DFT results

When rock-salt lithium chloride (001) (film thickness 10.1 Å) is calculated with PBE (remark: doubtful: it includes the strain energy of another functional's geometry), the γ_surf is 0.10 J m⁻². When AsIn3P2 (11-20) in No. 156 (film thickness 6.3 Å) is calculated with PBE (remark: doubtful: it includes the strain energy of another functional's geometry), the γ_surf is 0.56 J m⁻².